DFT results

Compound, Space group, Theory, Result
CaVO(AsO₄), P2₁, r2SCAN, elastic constant (C46) -1.2 GPa
BaSrGe₃, Cmcm, r2SCAN, plasma frequency 3.26 eV; rms Fermi velocity 4.45 ×10⁵ m/s; resistivity times mean free path 23.4 ×10⁻¹⁶ Ω m²; lowest plasma frequency 2.09 eV; highest plasma frequency 4.55 eV; resistivity times mean free path along best axis 12.8 ×10⁻¹⁶ Ω m²
KSrPtO3, C2/m, r2SCAN, states at the Fermi level 0.45 per eV per atom
LaAuAl₃, I4mm, r2SCAN, elastic constant (C11) 156 GPa; elastic constant (C12) 44.7 GPa; elastic constant (C13) 69.0 GPa; elastic constant (C33) 150 GPa; elastic constant (C44) 62.6 GPa; elastic constant (C66) 55.2 GPa